Relaxed structures from a DFT study of F on S's site at the intrinsic stacking fault on (111) in ZnS (F-43m)

They can include metastable forms and reference structures, such as a clean host or a free molecule. Learned potentials proposed many of the starting structures, and made any amorphous part.

A guest at one site (FS95Zn96, charge +1), relaxed in r2SCAN:
192
Lattice="11.4345 -6.6017 0 0 13.2034 0 0 0 24.9151" pbc="T T T"
Zn 0.066 0.039 -0.002
F 0.346 0.201 2.192
S 9.555 -3.369 2.317
S 3.81 0.025 2.303
S 7.625 -0.037 2.319
S 11.425 -0.007 2.32
S 1.926 3.289 2.303
S 5.728 3.308 2.322
S 9.525 3.265 2.312
S 3.779 6.624 2.319
S 7.589 6.617 2.312
S 5.706 9.899 2.32
S 1.859 9.961 2.317
Zn 7.609 -4.382 3.125
Zn 5.704 -1.109 3.105
Zn 9.538 -1.14 3.104
Zn 1.923 -1.046 3.065
Zn 7.598 2.146 3.109
Zn 0.055 2.19 3.065
Zn 3.833 2.214 3.113
Zn 1.89 5.496 3.106
Zn 5.657 5.509 3.109
Zn 0.009 8.782 3.125
Zn 3.781 8.832 3.103
Zn 9.112 5.262 3.269
S 11.423 -4.458 5.378
S 5.691 -1.102 5.431
S 9.514 -1.125 5.429
S 3.803 2.197 5.436
S 7.613 2.189 5.436
S 11.42 2.179 5.441
S 1.89 5.481 5.431
S 5.701 5.5 5.436
S 3.781 8.803 5.429
S 7.596 8.802 5.441
S 1.85 12.123 5.378
S 9.514 5.494 5.469
Zn 9.499 -5.481 6.224
Zn 7.596 -2.198 6.227
Zn 11.42 -2.235 6.195
Zn 1.903 1.1 6.226
Zn 5.703 1.093 6.229
Zn 9.513 1.074 6.225
Zn 3.797 4.394 6.229
Zn 1.893 7.679 6.227
Zn 5.685 7.703 6.225
Zn 0.001 10.969 6.224
Zn 3.773 11.009 6.195
Zn 7.579 4.377 6.256
S 7.606 -2.205 8.549
S 11.421 -2.223 8.525
S 1.893 1.094 8.543
S 9.517 1.088 8.547
S 11.423 4.396 8.542
S 1.893 7.691 8.549
S 5.7 7.7 8.547
S 9.517 7.696 8.542
S 3.785 11.004 8.525
S 5.705 1.095 8.552
S 3.8 4.395 8.552
S 7.609 4.394 8.564
Zn 9.514 -3.305 9.337
Zn 3.799 -0.007 9.338
Zn 7.61 -0.006 9.344
Zn 11.423 -0.021 9.329
Zn 1.892 3.295 9.338
Zn 5.699 3.292 9.349
Zn 9.521 3.288 9.339
Zn 3.799 6.595 9.344
Zn 7.607 6.604 9.339
Zn 11.423 6.596 9.337
Zn 1.894 9.893 9.337
Zn 5.692 9.904 9.329
S 9.52 -3.304 11.667
S 3.802 -0.005 11.668
S 7.615 -0.003 11.673
S 11.426 -0.008 11.663
S 1.895 3.297 11.668
S 5.708 3.297 11.677
S 9.522 3.297 11.669
S 3.803 6.598 11.673
S 7.615 6.6 11.669
S 11.426 6.598 11.667
S 1.897 9.899 11.667
S 5.705 9.901 11.663
Zn 7.613 -2.206 12.455
Zn 11.425 -2.205 12.46
Zn 1.897 1.096 12.458
Zn 5.707 1.095 12.459
Zn 9.524 1.095 12.456
Zn 3.801 4.397 12.459
Zn 7.617 4.399 12.458
Zn 11.428 4.398 12.458
Zn 1.895 7.697 12.455
Zn 5.709 7.702 12.456
Zn 9.522 7.7 12.458
Zn 3.802 10.999 12.46
S 9.527 -5.502 14.793
S 7.62 -2.203 14.791
S 11.431 -2.199 14.796
S 1.902 1.099 14.794
S 5.712 1.098 14.794
S 9.526 1.101 14.792
S 3.806 4.4 14.794
S 7.621 4.401 14.794
S 11.433 4.402 14.793
S 1.901 7.703 14.791
S 5.716 7.701 14.792
S 3.81 11 14.796
Zn 9.526 -3.302 15.572
Zn 3.807 -0.002 15.573
Zn 7.621 -0.002 15.566
Zn 11.432 0.003 15.574
Zn 1.901 3.3 15.573
Zn 5.713 3.3 15.568
Zn 9.527 3.302 15.572
Zn 3.808 6.602 15.566
Zn 7.622 6.602 15.572
Zn 11.432 6.601 15.573
Zn 1.903 9.902 15.572
Zn 5.717 9.9 15.574
S 5.727 -3.303 17.911
S 9.532 -3.298 17.91
S 0.003 0.003 17.912
S 3.812 0 17.91
S 7.625 0.002 17.902
S 1.905 3.303 17.91
S 5.717 3.302 17.904
S 9.532 3.307 17.91
S 0.002 6.613 17.911
S 3.813 6.604 17.902
S 7.629 6.603 17.91
S 1.909 9.906 17.91
Zn 7.633 -4.403 18.69
Zn 1.907 -1.099 18.684
Zn 5.721 -1.1 18.674
Zn 9.532 -1.095 18.674
Zn 0.001 2.202 18.684
Zn 3.812 2.202 18.677
Zn 7.625 2.202 18.669
Zn 1.907 5.506 18.674
Zn 5.719 5.504 18.669
Zn 9.534 5.505 18.686
Zn 0.003 8.813 18.69
Zn 3.817 8.804 18.674
S 7.646 -4.405 21.038
S 1.912 -1.095 21.03
S 5.727 -1.099 21.016
S 9.536 -1.092 21.016
S 0.007 2.205 21.031
S 3.816 2.204 21.021
S 7.63 2.204 21.01
S 1.911 5.511 21.016
S 5.723 5.507 21.01
S 9.538 5.508 21.034
S 0.007 8.826 21.038
S 3.822 8.805 21.016
Zn 9.551 -5.504 21.819
Zn 3.823 -2.199 21.781
Zn 7.634 -2.197 21.783
Zn 1.913 1.105 21.787
Zn 5.727 1.103 21.776
Zn 9.536 1.108 21.782
Zn 0.006 4.412 21.781
Zn 3.818 4.41 21.776
Zn 7.624 4.403 21.772
Zn 1.913 7.711 21.783
Zn 5.727 7.706 21.782
Zn 0.008 11.025 21.819
S 3.823 -2.198 24.125
S 7.635 -2.2 24.127
S 1.937 1.119 24.146
S 5.738 1.107 24.12
S 9.539 1.111 24.127
S 0.007 4.411 24.125
S 3.826 4.417 24.12
S 7.622 4.401 24.118
S 1.912 7.714 24.127
S 5.731 7.707 24.127
S 9.567 -5.513 24.194
S 0.008 11.044 24.194
Zn 5.729 -3.297 24.896
Zn 9.538 -3.286 24.894
Zn 3.847 0 24.881
Zn 7.637 0.002 24.894
Zn 1.923 3.333 24.881
Zn 5.717 3.301 24.897
Zn 9.52 3.31 24.875
Zn 0.009 6.612 24.896
Zn 3.819 6.614 24.894
Zn 7.625 6.591 24.875
Zn 1.922 9.905 24.894

A guest at one site (FS95Zn96, charge +1), relaxed in r2SCAN:
192
Lattice="11.4345 -6.6017 0 0 13.2034 0 0 0 24.9151" pbc="T T T"
Zn 0.072 -0.041 0.037
F 0.302 -0.173 2.078
S 5.712 -3.297 2.315
S 9.509 -3.305 2.309
S 3.792 0.015 2.301
S 7.606 -0.007 2.311
S 11.43 -0.008 2.317
S 1.937 3.308 2.302
S 5.723 3.31 2.317
S 9.539 3.272 2.302
S 3.81 6.622 2.311
S 7.618 6.623 2.309
S 1.884 9.914 2.301
Zn 1.88 -1.084 3.012
Zn 7.597 -4.385 3.132
Zn 5.693 -1.099 3.1
Zn 9.51 -1.077 3.105
Zn 3.837 2.196 3.116
Zn 7.605 2.177 3.102
Zn 1.918 5.53 3.102
Zn 5.688 5.508 3.105
Zn 0.018 8.784 3.116
Zn 3.8 8.825 3.1
Zn 0.012 2.577 3.225
Zn 9.209 5.304 3.225
S 1.856 -1.071 5.348
S 7.599 -4.386 5.444
S 11.427 -4.412 5.45
S 5.697 -1.088 5.426
S 9.518 -1.101 5.432
S 3.813 2.211 5.435
S 7.622 2.208 5.43
S 11.428 2.196 5.435
S 1.899 5.5 5.43
S 5.713 5.513 5.432
S 9.535 5.515 5.45
S 3.791 8.815 5.426
Zn 9.487 -5.476 6.231
Zn 3.774 -2.178 6.182
Zn 7.6 -2.18 6.227
Zn 11.426 -2.177 6.242
Zn 1.927 1.095 6.217
Zn 5.717 1.106 6.225
Zn 9.52 1.1 6.226
Zn 3.808 4.41 6.226
Zn 7.6 4.398 6.242
Zn 1.901 7.701 6.225
Zn 5.689 7.713 6.227
Zn 0.016 10.989 6.218
S 9.523 -5.497 8.546
S 3.791 -2.188 8.515
S 7.612 -2.193 8.548
S 1.9 1.102 8.536
S 5.714 1.106 8.548
S 9.524 1.103 8.548
S 3.808 4.406 8.548
S 11.431 4.407 8.536
S 1.9 7.704 8.548
S 5.706 7.709 8.548
S 11.428 -2.2 8.554
S 7.62 4.408 8.554
Zn 11.432 -6.599 9.335
Zn 5.697 -3.288 9.325
Zn 9.515 -3.295 9.341
Zn 3.807 0.002 9.334
Zn 7.617 0.006 9.343
Zn 11.43 0.006 9.342
Zn 1.905 3.302 9.337
Zn 5.711 3.304 9.342
Zn 9.528 3.303 9.337
Zn 3.804 6.605 9.343
Zn 7.612 6.612 9.341
Zn 1.903 9.907 9.334
S 11.433 -6.6 11.664
S 5.711 -3.296 11.659
S 9.525 -3.299 11.669
S 3.809 0.001 11.664
S 7.622 0.002 11.671
S 11.433 0.001 11.671
S 1.904 3.301 11.667
S 5.716 3.303 11.67
S 9.529 3.304 11.667
S 3.81 6.603 11.671
S 7.621 6.605 11.669
S 1.905 9.906 11.664
Zn 9.528 -5.5 12.457
Zn 3.81 -2.199 12.457
Zn 7.617 -2.2 12.454
Zn 11.433 -2.2 12.457
Zn 1.905 1.1 12.456
Zn 5.714 1.101 12.456
Zn 9.528 1.104 12.457
Zn 3.809 4.402 12.457
Zn 7.623 4.404 12.457
Zn 1.904 7.706 12.456
Zn 5.715 7.708 12.454
Zn 0 11.005 12.456
S 9.533 -5.503 14.792
S 3.817 -2.203 14.792
S 7.626 -2.203 14.789
S 1.908 1.098 14.79
S 5.718 1.099 14.79
S 9.531 1.102 14.791
S 0.002 4.401 14.792
S 3.812 4.4 14.791
S 7.625 4.401 14.792
S 1.908 7.703 14.79
S 5.722 7.702 14.789
S 0.004 11.003 14.79
Zn 5.723 -3.303 15.573
Zn 9.532 -3.303 15.57
Zn 0.004 -0.001 15.571
Zn 3.814 -0.002 15.569
Zn 7.626 -0.001 15.564
Zn 1.907 3.298 15.569
Zn 5.719 3.299 15.567
Zn 9.533 3.302 15.569
Zn 0.003 6.603 15.567
Zn 3.815 6.602 15.564
Zn 7.627 6.602 15.57
Zn 1.91 9.903 15.569
S 5.733 -3.309 17.91
S 9.537 -3.305 17.907
S 0.008 -0.003 17.908
S 3.819 -0.005 17.905
S 7.63 -0.003 17.899
S 1.91 3.295 17.906
S 5.721 3.296 17.903
S 9.537 3.301 17.906
S 0.007 6.603 17.903
S 3.819 6.599 17.899
S 7.632 6.598 17.907
S 1.915 9.9 17.905
Zn 7.639 -4.409 18.69
Zn 1.913 -1.104 18.678
Zn 5.727 -1.106 18.671
Zn 9.536 -1.102 18.669
Zn 0.006 2.195 18.682
Zn 3.816 2.195 18.677
Zn 7.63 2.198 18.668
Zn 1.913 5.498 18.668
Zn 5.723 5.497 18.669
Zn 9.538 5.501 18.682
Zn 0.008 8.803 18.677
Zn 3.822 8.798 18.671
S 7.655 -4.418 21.038
S 1.917 -1.106 21.022
S 5.732 -1.109 21.012
S 9.539 -1.104 21.01
S 0.011 2.193 21.028
S 3.816 2.191 21.02
S 7.634 2.195 21.008
S 1.917 5.496 21.008
S 5.726 5.496 21.01
S 9.542 5.497 21.028
S 0.012 8.805 21.02
S 3.827 8.796 21.012
Zn 9.561 -5.519 21.827
Zn 3.827 -2.208 21.778
Zn 7.637 -2.209 21.778
Zn 1.913 1.09 21.794
Zn 5.729 1.093 21.772
Zn 9.54 1.096 21.774
Zn 0.01 4.401 21.771
Zn 3.821 4.395 21.774
Zn 7.629 4.394 21.771
Zn 1.919 7.696 21.772
Zn 5.732 7.696 21.778
Zn 0.013 11.004 21.794
S 3.826 -2.208 24.121
S 7.64 -2.213 24.124
S 5.737 1.096 24.115
S 9.54 1.094 24.12
S 0.009 4.403 24.118
S 3.824 4.397 24.12
S 7.627 4.394 24.118
S 1.921 7.689 24.115
S 5.737 7.695 24.123
S 9.592 -5.537 24.2
S 1.922 1.093 24.151
S 0.015 10.994 24.151
Zn 5.73 -3.307 24.889
Zn 9.549 -3.306 24.87
Zn 3.843 -0.006 24.88
Zn 7.636 -0.01 24.885
Zn 1.912 3.307 24.864
Zn 5.722 3.291 24.89
Zn 9.528 3.294 24.863
Zn 0.012 6.604 24.89
Zn 3.827 6.597 24.885
Zn 7.638 6.589 24.87
Zn 1.927 9.88 24.88

A guest at one site (FS95Zn96, charge +1), relaxed in r2SCAN:
192
Lattice="11.4345 -6.6017 0 0 13.2034 0 0 0 24.9151" pbc="T T T"
Zn 3.826 -0.028 -0.001
Zn 7.608 6.574 -0.001
S 5.715 -3.299 2.324
S 9.506 -3.301 2.309
S 3.718 -0.007 2.329
S 7.589 0.006 2.324
S 1.929 3.3 2.309
S 5.72 3.303 2.324
S 9.552 3.299 2.318
S 0 6.58 2.325
S 3.846 6.608 2.324
S 7.716 6.594 2.329
S 1.883 9.9 2.318
F 0 12.832 2.55
Zn 5.668 -1.095 3.107
Zn 9.496 -1.072 3.108
Zn 3.834 2.187 3.124
Zn 7.628 2.211 3.109
Zn 1.938 5.53 3.108
Zn 5.767 5.506 3.107
Zn 9.615 5.472 3.12
Zn 0 8.773 3.114
Zn 3.807 8.813 3.109
Zn 7.6 8.788 3.124
Zn 1.819 12.073 3.121
Zn 0 2.593 3.253
S 7.615 -4.393 5.442
S 5.704 -1.091 5.432
S 9.525 -1.101 5.435
S 3.82 2.209 5.442
S 7.63 2.207 5.435
S 1.91 5.5 5.435
S 5.731 5.511 5.432
S 9.557 5.513 5.431
S 0 8.8 5.44
S 3.804 8.809 5.435
S 1.877 12.115 5.431
S 0 2.193 5.469
Zn 3.799 -2.193 6.214
Zn 7.61 -2.189 6.223
Zn 1.936 1.099 6.235
Zn 5.727 1.106 6.227
Zn 9.529 1.102 6.228
Zn 0 4.427 6.248
Zn 3.825 4.413 6.223
Zn 7.635 4.409 6.214
Zn 1.905 7.704 6.228
Zn 5.707 7.708 6.227
Zn 9.498 7.701 6.236
Zn 0 10.991 6.248
S 3.805 -2.194 8.541
S 7.619 -2.196 8.548
S 3.816 4.406 8.548
S 7.63 4.408 8.541
S 9.529 -5.498 8.553
S 1.906 1.104 8.553
S 5.719 1.105 8.551
S 9.528 1.101 8.552
S 0 4.404 8.56
S 1.906 7.703 8.552
S 5.715 7.706 8.551
S 0 11.002 8.563
Zn 5.711 -3.295 9.335
Zn 9.522 -3.296 9.341
Zn 0 0.001 9.342
Zn 3.815 0.002 9.34
Zn 7.622 0.003 9.342
Zn 1.913 3.306 9.341
Zn 5.723 3.307 9.335
Zn 9.525 3.3 9.343
Zn 0 6.609 9.345
Zn 3.812 6.604 9.341
Zn 7.62 6.604 9.34
Zn 1.909 9.902 9.343
S 5.715 -3.299 11.668
S 9.528 -3.3 11.671
S 0 0.001 11.673
S 3.812 0.001 11.671
S 7.623 0.001 11.672
S 1.907 3.302 11.671
S 5.719 3.303 11.667
S 9.528 3.302 11.674
S 0 6.603 11.675
S 3.812 6.603 11.672
S 7.623 6.603 11.671
S 1.907 9.903 11.674
Zn 9.528 -5.501 12.457
Zn 3.812 -2.199 12.458
Zn 7.621 -2.2 12.456
Zn 1.907 1.101 12.457
Zn 5.717 1.103 12.455
Zn 9.528 1.101 12.458
Zn 0 4.401 12.456
Zn 3.814 4.402 12.456
Zn 7.622 4.403 12.458
Zn 1.907 7.703 12.458
Zn 5.717 7.704 12.455
Zn 0 11.003 12.457
S 3.812 -2.201 14.794
S 7.623 -2.202 14.792
S 1.905 1.099 14.793
S 5.716 1.1 14.791
S 9.528 1.1 14.794
S 0 4.399 14.792
S 3.812 4.4 14.792
S 7.623 4.4 14.794
S 1.906 7.701 14.794
S 5.718 7.701 14.791
S 9.529 7.7 14.793
S 0 11.001 14.794
Zn 9.529 -3.302 15.566
Zn 3.811 -0.001 15.567
Zn 7.622 -0.001 15.565
Zn 1.906 3.299 15.566
Zn 5.717 3.299 15.567
Zn 9.528 3.3 15.568
Zn 0 6.6 15.565
Zn 3.813 6.601 15.565
Zn 7.623 6.601 15.567
Zn 1.906 9.902 15.568
Zn 5.717 9.901 15.567
Zn 0 13.202 15.567
S 9.529 -3.305 17.904
S 3.811 -0.004 17.906
S 7.622 -0.003 17.902
S 1.905 3.297 17.904
S 5.717 3.298 17.904
S 9.528 3.297 17.907
S 0 6.597 17.902
S 3.813 6.599 17.902
S 7.624 6.598 17.905
S 1.906 9.899 17.907
S 5.717 9.9 17.904
S 0 13.199 17.906
Zn 5.718 -1.103 18.672
Zn 9.527 -1.103 18.668
Zn 0 2.197 18.67
Zn 3.812 2.198 18.669
Zn 7.622 2.196 18.673
Zn 1.907 5.499 18.668
Zn 5.717 5.498 18.671
Zn 9.528 5.498 18.672
Zn 0 8.796 18.668
Zn 3.813 8.798 18.673
Zn 7.622 8.799 18.669
Zn 1.906 12.099 18.672
S 5.717 -1.105 21.014
S 9.526 -1.105 21.01
S 0 2.195 21.018
S 3.816 2.199 21.015
S 7.621 2.194 21.016
S 1.908 5.497 21.01
S 5.717 5.497 21.014
S 9.529 5.496 21.021
S 0 8.786 21.013
S 3.814 8.795 21.016
S 7.618 8.8 21.015
S 1.905 12.097 21.021
Zn 7.622 -2.201 21.782
Zn 1.917 1.101 21.762
Zn 5.718 1.092 21.787
Zn 9.524 1.092 21.783
Zn 0 4.403 21.766
Zn 3.812 4.4 21.782
Zn 7.618 4.393 21.779
Zn 1.911 7.694 21.783
Zn 5.717 7.693 21.787
Zn 9.517 7.703 21.761
Zn 0 10.979 21.759
Zn 3.816 10.994 21.779
S 7.623 -2.206 24.126
S 1.921 1.105 24.137
S 5.708 1.09 24.131
S 9.524 1.091 24.126
S 0 4.412 24.112
S 3.811 4.396 24.126
S 7.615 4.39 24.123
S 1.91 7.693 24.126
S 5.726 7.692 24.131
S 9.513 7.707 24.137
S 0 10.96 24.13
S 3.819 10.992 24.123
Zn 0 13.181 24.521
Zn 9.541 -3.275 24.879
Zn 7.617 -0.005 24.903
Zn 1.894 3.327 24.879
Zn 5.711 3.289 24.904
Zn 9.499 3.28 24.904
Zn 0 6.611 24.904
Zn 3.817 6.597 24.903
Zn 1.936 9.882 24.904
Zn 5.723 9.891 24.904

A guest at one site (FS95Zn96, charge +1), relaxed in r2SCAN:
192
Lattice="11.4345 -6.6017 0 0 13.2034 0 0 0 24.9151" pbc="T T T"
Zn 9.512 -3.291 -0.002
Zn 0.03 0.018 0.046
Zn 3.781 0.018 0.046
Zn 1.906 3.267 0.046
Zn 5.734 3.311 -0.002
Zn 1.906 9.884 -0.002
S 5.707 -3.296 2.313
S 9.523 -3.297 2.321
S 0.024 0.015 2.338
S 3.788 0.015 2.338
S 7.614 0.008 2.313
S 11.433 -0.011 2.313
S 1.906 3.274 2.338
S 5.723 3.305 2.321
S 9.54 3.306 2.313
S 3.813 6.591 2.313
S 7.632 6.61 2.313
S 1.906 9.897 2.321
Zn 7.614 -4.395 3.105
Zn 11.416 -4.39 3.134
Zn 5.716 -1.099 3.102
Zn 9.52 -1.095 3.105
Zn 3.83 2.212 3.134
Zn 7.632 2.207 3.105
Zn 1.906 5.5 3.101
Zn 5.727 5.507 3.105
Zn 9.531 5.503 3.101
Zn 0.001 8.792 3.105
Zn 3.811 8.792 3.105
Zn 1.906 12.082 3.134
S 7.62 -4.399 5.43
S 11.432 -4.399 5.448
S 5.713 -1.097 5.427
S 9.526 -1.098 5.43
S 3.814 2.203 5.448
S 7.626 2.203 5.43
S 1.906 5.497 5.427
S 5.721 5.504 5.43
S 9.533 5.504 5.427
S 0 8.799 5.43
S 3.812 8.799 5.43
S 1.906 12.101 5.448
Zn 7.62 -2.198 6.213
Zn 11.432 -2.194 6.219
Zn 1.906 1.101 6.224
Zn 5.725 1.1 6.219
Zn 9.529 1.101 6.216
Zn 3.815 4.408 6.219
Zn 7.626 4.403 6.213
Zn 11.431 4.396 6.219
Zn 1.906 7.699 6.213
Zn 5.717 7.703 6.216
Zn 9.522 7.702 6.219
Zn 3.816 10.998 6.219
S 9.527 -5.501 8.546
S 3.813 -2.201 8.546
S 7.622 -2.199 8.542
S 1.906 1.101 8.55
S 5.719 1.1 8.546
S 9.529 1.101 8.544
S 0 4.403 8.546
S 3.812 4.403 8.546
S 7.624 4.402 8.542
S 1.906 7.702 8.542
S 5.717 7.703 8.544
S -0.001 11.002 8.546
Zn 11.433 -6.602 9.328
Zn 5.719 -3.301 9.328
Zn 9.528 -3.3 9.326
Zn 3.813 0 9.328
Zn 7.625 0 9.328
Zn 1.906 3.303 9.328
Zn 5.719 3.302 9.326
Zn 9.528 3.301 9.328
Zn 0 6.604 9.328
Zn 3.812 6.604 9.328
Zn 7.622 6.602 9.328
Zn 1.906 9.902 9.326
S 5.718 -3.301 11.664
S 9.528 -3.3 11.664
S 0 0 11.665
S 3.812 0 11.665
S 7.624 0.001 11.664
S 1.906 3.302 11.665
S 5.718 3.302 11.664
S 9.529 3.301 11.664
S 0 6.603 11.664
S 3.812 6.603 11.664
S 7.623 6.602 11.664
S 1.906 9.903 11.664
Zn 9.528 -5.501 12.442
Zn 3.812 -2.201 12.442
Zn 7.623 -2.2 12.442
Zn 1.906 1.101 12.441
Zn 5.718 1.101 12.442
Zn 9.529 1.101 12.443
Zn 0 4.402 12.442
Zn 3.812 4.402 12.442
Zn 7.624 4.402 12.442
Zn 1.906 7.702 12.442
Zn 5.717 7.703 12.443
Zn 0 11.003 12.442
S 9.528 -5.5 14.785
S 3.812 -2.201 14.785
S 7.62 -2.198 14.784
S 1.906 1.101 14.785
S 5.718 1.102 14.785
S 9.529 1.101 14.784
S -0.001 4.402 14.785
S 3.813 4.402 14.785
S 7.626 4.404 14.784
S 1.906 7.699 14.784
S 5.717 7.703 14.784
S 0 11.002 14.785
Zn 9.525 -3.298 15.547
Zn -0.001 0 15.548
Zn 3.813 0 15.548
Zn 1.906 3.303 15.548
Zn 5.721 3.304 15.547
Zn 1.906 9.899 15.547
Zn 5.717 -3.302 15.555
Zn 7.625 0.001 15.555
Zn 11.433 0.001 15.555
Zn 9.529 3.3 15.555
Zn 3.813 6.603 15.555
Zn 7.622 6.603 15.555
S 5.717 -3.302 17.897
S 9.516 -3.293 17.891
S 0 0 17.896
S 3.812 0 17.896
S 7.625 0.001 17.897
S 11.433 0.002 17.897
S 1.906 3.302 17.896
S 5.73 3.309 17.891
S 9.529 3.3 17.897
S 3.813 6.603 17.897
S 7.622 6.603 17.897
S 1.906 9.889 17.891
Zn 11.415 -4.389 18.624
Zn 3.831 2.212 18.624
Zn 1.906 12.081 18.624
Zn 5.723 -1.103 18.657
Zn 9.53 -1.094 18.67
Zn 7.627 2.198 18.67
Zn 11.43 2.2 18.67
Zn 1.906 5.508 18.657
Zn 5.716 5.507 18.67
Zn 9.523 5.499 18.657
Zn 3.817 8.801 18.67
Zn 7.619 8.8 18.67
S 11.408 -4.385 20.998
S 5.728 -1.106 21.002
S 9.534 -1.1 21.015
S 3.838 2.216 20.998
S 7.62 2.197 21.014
S 11.433 2.206 21.015
S 1.906 5.514 21.002
S 5.712 5.501 21.014
S 9.519 5.496 21.002
S 3.814 8.808 21.014
S 7.626 8.799 21.015
S 1.906 12.073 20.998
Zn 1.906 1.101 21.295
Zn 3.841 -2.203 21.786
Zn 7.633 -2.205 21.788
Zn 5.735 1.077 21.786
Zn 9.529 1.101 21.793
Zn 0.012 4.429 21.786
Zn 3.799 4.429 21.786
Zn 7.614 4.396 21.788
Zn 11.405 4.399 21.786
Zn 1.906 7.714 21.788
Zn 5.717 7.703 21.793
Zn 9.512 7.679 21.786
S 9.596 -5.491 24.12
S 7.612 -2.193 24.122
S 3.77 -2.147 24.12
S 5.65 1.11 24.12
S 9.529 1.101 24.128
S 0.025 4.339 24.12
S 3.786 4.339 24.12
S 7.635 4.408 24.122
S 1.906 7.689 24.122
S 5.717 7.703 24.128
S 0.042 11.057 24.12
F 1.906 1.101 24.536
Zn 5.694 -3.284 24.903
Zn 7.597 0.013 24.903
Zn 9.552 3.318 24.903
Zn 0.003 6.574 24.903
Zn 3.809 6.574 24.903
Zn 7.649 6.614 24.903
